Computed values

According to r2SCAN, the Al_{Zn}-Sn_{Zn} complex in wurtzite ZnO has a lowest energy found at a separation of 4.56 Å relative to the nearest-neighbor pair (charge state +3) of -0.16 eV.
According to r2SCAN, Hf on Zr's site next to N on O's site in monoclinic ZrO2 (P21/c) has a lowest energy found at a separation of 3.88 Å relative to the nearest-neighbor pair (charge state -1) of 0.00 eV, a lowest energy found at a separation of 4.05 Å relative to the nearest-neighbor pair (charge state -1) of 0.00 eV, a lowest energy found at a separation of 4.27 Å relative to the nearest-neighbor pair (charge state -1) of -0.01 eV, a lowest energy found at a separation of 4.4 Å relative to the nearest-neighbor pair (charge state -1) of -0.01 eV, a lowest energy found at a separation of 4.47 Å relative to the nearest-neighbor pair (charge state -1) of -0.01 eV and a lowest energy found at a separation of 4.52 Å relative to the nearest-neighbor pair (charge state -1) of -0.01 eV.
According to r2SCAN, the Ga_{Al}-Hf_{Al} complex in wurtzite AlN has a lowest energy found at a separation of 4.37 Å relative to the nearest-neighbor pair (charge state +1) of -0.01 eV.
At the r2SCAN level, In on Si's site next to N on Si's site in diamond cubic Si (Fd-3m) shows a lowest energy found at a separation of 3.85 Å relative to the nearest-neighbor pair (charge state 0) of 1.28 eV, a lowest energy found at a separation of 4.52 Å relative to the nearest-neighbor pair (charge state 0) of 1.57 eV and a lowest energy found at a separation of 5.45 Å relative to the nearest-neighbor pair (charge state 0) of 1.54 eV.